First-principles data

| crystal | system | theory | remark | reaction energy from the separated reactants to the adsorbed products [eV] | reaction energy from the separated reactants to the separated products [eV] | energy cost of desorbing the volatile by-product [eV] |
|---|---|---|---|---|---|---|
| amorphous HfO2 surface with 6.7 F atoms per nm² | reaction F* + HfCl4 → Cl* + HfFCl3, simulation cell cross-section 1.19 nm² | optB88-vdW//r2SCAN+rVV10 | not checked against measurements; one patch of a glass that a learned potential made; the slab has a lower form | -1.56 | 0.04 | 1.60 |